formula  space group  case  functional  remark  result  measured
(10$\bar{1}$0)-oriented C14 ZrOs$_{2}$ surface  -  4.5 Å thin film  DFT (r2SCAN)  -  density of electronic states g(E) within roughly 0.2 eV on either side of the Fermi level 1.123 states/eV per atom  -
(11$\bar{2}$0)-oriented TiTaC$_{2}$ surface  R$\bar{3}$m, no. 166  7.8 Å thin film  DFT (PBE)  -  density of electronic states g(E) within roughly 0.2 eV on either side of the Fermi level 0.365 states/eV per atom  -
(001)-oriented B20 RhSn surface  -  5.1 Å thin film  DFT (r2SCAN)  -  density of electronic states g(E) within roughly 0.2 eV on either side of the Fermi level 0.491 states/eV per atom  -
δ′-NbN  P63/mmc  (10-10) surface, 10.3 Å film  DFT (PBEsol)  -  density of electronic states g(E) within roughly 0.2 eV on either side of the Fermi level 0.495 states/eV per atom  -
(100)-oriented Au$_{2}$InSn surface  Pmn2$_{1}$, no. 31  8.1 Å thin film  DFT (PBEsol)  doubtful  density of electronic states g(E) within roughly 0.2 eV on either side of the Fermi level 0.352 states/eV per atom  -
(010)-oriented TaTiO$_{4}$ surface  Cmmm, no. 65  6.8 Å thin film  DFT (PBE)  doubtful  density of electronic states g(E) within roughly 0.2 eV on either side of the Fermi level 0.328 states/eV per atom; spin polarization near the Fermi level 71.18 %  -
B20 MnSi  -  -  DFT (PBEsol)  -  density of electronic states g(E) within roughly 0.2 eV on either side of the Fermi level 0.678 states/eV per atom; spin polarization near the Fermi level -38.28 %; largest local spin magnetic moment μ$_{spin}$ 0.963 μB  ordered moment = 0.4 μB (B20, for Mn, approximate, helical ordered state)
W$_{2}$MoSi$_{6}$  -  thin film exposing the (100) face, film thickness ca. 12 Å, Miller indices {112} referred to the underlying tetragonal lattice  SCAN  -  density of electronic states g(E) within roughly 0.2 eV on either side of the Fermi level 0.286 states/eV per atom  -
WMoSi$_{4}$  C2/m, no. 12  -  RPBE  -  density of electronic states g(E) within roughly 0.2 eV on either side of the Fermi level 0.082 states/eV per atom  -
RuPd$_{2}$NiGe$_{2}$  P$\bar{4}$m2, no. 115  -  DFT-LDA  -  density of electronic states g(E) within roughly 0.2 eV on either side of the Fermi level 0.753 states/eV per atom  -
Pd  Fm-3m  (110) surface, 4.1 Å film  DFT-LDA  -  density of electronic states g(E) within roughly 0.2 eV on either side of the Fermi level 2.746 states/eV per atom  -
(10$\bar{1}$0)-oriented Ta$_{2}$N surface  P$\bar{3}$m1, no. 164  8.1 Å thin film  DFT (PBE)  -  density of electronic states g(E) within roughly 0.2 eV on either side of the Fermi level 0.641 states/eV per atom  -
Sc2Ni2Sn  P4/mbm  (100) surface, 3.6 Å film  PW91  -  density of electronic states g(E) within roughly 0.2 eV on either side of the Fermi level 0.750 states/eV per atom  -
Ca$_{2}$AgSi  -  thin film exposing the (010) face, ~8 Å thick, indexed on the ordered crystal's axes, outermost Ag replaced by Hg  DFT (PBE)  -  density of electronic states g(E) within roughly 0.2 eV on either side of the Fermi level 0.627 states/eV per atom  -
(111)-oriented Cu3Au-type PtCu$_{3}$ surface  -  6.5 Å thin film  DFT (PBE)  doubtful  density of electronic states g(E) within roughly 0.2 eV on either side of the Fermi level 0.348 states/eV per atom  -
CoPdNi  I4mm, no. 107  -  DFT (PBEsol)  -  density of electronic states g(E) within roughly 0.2 eV on either side of the Fermi level 1.064 states/eV per atom; avg. Fermi velocity v$_{F}$ 3.117 10⁵ m/s; spin polarization near the Fermi level -68.94 %; modulus of rigidity (Hill average) 98.17 GPa; isotropic Young's modulus in the Voigt–Reuss–Hill (VRH) scheme 256.0 GPa; stiffness matrix element C11 380.8 GPa  -